Calculated properties

At the r²SCAN+rVV10 level, Ba6In2NF (Fm-3m) shows an In atomic magnetic moment μ(In) of 0.34 Bohr magnetons.
According to r²SCAN, Ca2Pt3Al (R-3m) has a density of electronic states at ε<sub>F</sub> of 0.38 per eV per atom.
At the r²SCAN level, TiLiF<sub>5</sub> (No. 15) shows a hull distance of 12 meV/atom, a cohesive energy of 5.06 eV per atom and a ρ of 2.74 g/cm³.
At the r²SCAN+rVV10 level, the 119Sn Mössbauer spectrum of SnBaSb<sub>2</sub> (No. 140) shows an isomeric shift of Sn referred to CaSnO<sub>3</sub> or SnO<sub>2</sub> of 2.05 mm/s, a quadrupole splitting (QS) at the Sn site of 0.04 mm/s, an electric field gradient V<sub>zz</sub> at Sn of -0.52 ×10²¹ V/m² and a Sn quadrupolar asymmetry parameter η<sub>Q</sub> of 0.00.
At the r²SCAN level, NiTbBC (No. 129) shows an imaginary dielectric function ε<sub>2</sub> (interband only) at 3 eV of 10 and an imaginary dielectric function ε<sub>2</sub> (interband only) at 5 eV of 5.3.
At the r²SCAN level, Ba(IO3)2·H2O (C2/c) shows an average net Bader charge per Ba atom of 1.71 e, an average net Bader charge per H atom of 0.62 e, an average net Bader charge per I atom of 2.64 e and an average net Bader charge per O atom of -1.18 e.
According to r²SCAN, LiAmSe2 (R-3m) has a real dielectric function ε<sub>1</sub>(633 nm) of 6.1 and an imaginary part of the dielectric constant at a wavelength of 633 nm of 3.4.
According to r²SCAN, Pt<sub>2</sub>Rh<sub>2</sub>NiCo<sub>4</sub> (No. 12) has a ρλ along the worst axis of 12.7 ×10⁻¹⁶ Ω m² and a degree of spin polarization of the current of 42 %.
According to r²SCAN+U, FeYF<sub>5</sub> (No. 15) has an atomic volume of 15 A^3/atom.
According to r²SCAN+rVV10, In<sub>3</sub>Se<sub>2</sub> (No. 43) has a real dielectric function ε<sub>1</sub>(633 nm) of 4.5 and an imaginary part of the dielectric constant at a wavelength of 633 nm of 27.
At the r²SCAN level, Pd<sub>4</sub>MgLa<sub>2</sub>Ge<sub>3</sub> (No. 115) shows a density of electronic states at ε<sub>F</sub> of 0.45 per eV per atom.
According to r²SCAN, In<sub>3</sub>PtLa<sub>3</sub>Ge<sub>2</sub> (No. 189) has a C<sub>11</sub> of 103 GPa, a C<sub>12</sub> of 57.1 GPa, a C<sub>13</sub> of 51.4 GPa, a C<sub>33</sub> of 140 GPa and a C<sub>44</sub> of 57.0 GPa.
At the r²SCAN level, Co<sub>6</sub>NbTi<sub>5</sub> (No. 71) shows an E<sub>form</sub> of -0.3 eV per atom.
At the r²SCAN level, PdCa<sub>2</sub>N (No. 63) shows a ρλ along the worst axis of 295 ×10⁻¹⁶ Ω m².
At the HSE06 level, VCs<sub>2</sub>Se<sub>2</sub>S (No. 12) shows a calculated band gap E<sub>g</sub> of 2.0 eV.
At the r²SCAN level, K2RhO3 (P63/mcm) shows an avg. Bader vol. (K) of 16.8 Å³, an avg. Bader vol. (Rh) of 12.3 Å³ and an avg. Bader vol. (O) of 13.6 Å³.
According to r²SCAN, Sn<sub>4</sub>Pt<sub>3</sub>MgSr<sub>2</sub> (No. 115) has a real dielectric function ε<sub>1</sub>(633 nm) of -6.1 and an imaginary part of the dielectric constant at a wavelength of 633 nm of 11.
According to r²SCAN+U, MnUF<sub>6</sub>·3H<sub>2</sub>O (No. 15) has a shear modulus μ of 24.2 GPa, a Young's modulus (Y) of 62.8 GPa, a negative ratio of transverse to axial strain of 0.30, a ρ of 4.43 g/cm³, a bulk modulus (K) of 47.8 GPa and an elastic anisotropy index Aᵁ of 0.68. Experiment gives it a density of 4.398 g/cm³ (monoclinic, X-ray density from lattice constants, X-ray diffraction).
At the r²SCAN level, Fr3YbF6 (R-3m) shows a magnitude of the Yb spin magnetic moment with spin-orbit coupling of 0.88 Bohr magnetons and a total spin magnetic moment with spin-orbit coupling of 0.92 μB per formula unit.
According to r²SCAN, CrPt2Au (P4/mmm) has an average imaginary part of the interband relative permittivity (800–2500 nm) of 35.
At the r²SCAN level, Zn<sub>4</sub>CuPt<sub>3</sub> (No. 139) shows a Pt 5d partial density of states at the Fermi level per eV per Pt atom of 0.16, a Cu 3d partial density of states at the Fermi level per eV per Cu atom of 0.092 and a Zn 3d partial density of states at the Fermi level per eV per Zn atom of 0.008.
According to HSE06, Cr<sub>2</sub>O<sub>3</sub>F (No. 74) has a calculated smallest direct gap of 0.14 eV.
According to r²SCAN+U, Ti<sub>2</sub>CoSr<sub>3</sub>O<sub>9</sub> (No. 164) has a Pugh's ratio B/G of 1.59, a longitudinal wave velocity of 7.91 km/s, a v<sub>t</sub> of 4.63 km/s, a Debye velocity of 5.13 km/s, a θ<sub>D</sub> of 677 K and a minimum lattice thermal conductivity κ<sub>min</sub> of 1.9 W/mK.
At the r²SCAN level, MnZr<sub>2</sub>Mg (No. 123) shows an imaginary dielectric function ε<sub>2</sub> (interband only) at 0.5 eV of 29, an imaginary dielectric function ε<sub>2</sub> (interband only) at 0.75 eV of 32, an imaginary dielectric function ε<sub>2</sub> (interband only) at 1 eV of 28, an imaginary dielectric function ε<sub>2</sub> (interband only) at 1.25 eV of 25, an imaginary dielectric function ε<sub>2</sub> (interband only) at 1.5 eV of 32 and an imaginary dielectric function ε<sub>2</sub> (interband only) at 2 eV of 22.
At the r²SCAN+rVV10 level, Sn<sub>2</sub>InSb<sub>3</sub> (No. 139) shows an imaginary dielectric function ε<sub>2</sub> (interband only) at 3 eV of 7.6 and an imaginary dielectric function ε<sub>2</sub> (interband only) at 5 eV of 3.6.
At the HSE06 level, AlAsO<sub>4</sub> (No. 82) shows a calculated smallest direct gap of 6.61 eV and a calculated band gap including spin-orbit coupling of 6.60 eV.
At the r²SCAN level, AuIrLa<sub>2</sub> (No. 166) shows a position of the reflectivity dip of 490 nm and a R<sub>min</sub> at the reflectivity dip of 37 %.
According to r²SCAN+rVV10, BiSnRb<sub>3</sub>Sb<sub>2</sub> (No. 8) has an electronic density of states N(E<sub>F</sub>) with SO coupling of 0.03 per eV per atom.
According to r²SCAN, LaGeF7 (P21/c) has a La 5d orbital occupancy per atom of 0.8, a band center ε_5d − E<sub>VBM</sub> of occupied La states of -2.08 eV, a La 4f orbital occupancy per atom of 0.2, a band center ε_4f − E<sub>VBM</sub> of occupied La states of -1.23 eV, a Ge 4s orbital occupancy per atom of 0.5 and a band center ε_4s − E<sub>VBM</sub> of occupied Ge states of -6.51 eV.
At the r²SCAN level, monoclinic BaInF₅ (No. 15) shows an effective mass of electrons of 0.65 m_e.
According to r²SCAN+rVV10, Ba<sub>2</sub>SeCl<sub>2</sub> (No. 164) has a d<sub>NN</sub>(Ba–Cl) of 3.08 Å and a d<sub>NN</sub>(Ba–Se) of 3.37 Å.
According to r²SCAN, Ga<sub>5</sub>RuSc (No. 123) has an E<sub>form</sub> of -0.5 eV per atom.